Calculated properties

| formula | case | method | length of the breaking C-H bond in the transition state [Å] | H-O separation at the saddle point for the nascent bond [Å] | magnitude of the imaginary vibrational wavenumber at the saddle point, slab kept rigid [cm⁻¹] | q_Bader(ads) at the TS [e] | ZPE correction to the forward barrier [eV] |
|---|---|---|---|---|---|---|---|
| the reaction Ru(CH2CHCHCH2)(PhEt)* + O* → Ru(CH2CHCHCH)(PhEt)* + OH* on Ru(0001) precovered with 5.0 O per nm² | 1.59 nm² cell, PhEt: ethylbenzene | rev-vdW-DF2 | 1.30 | 1.35 | 1246 | -0.73 | -0.12 |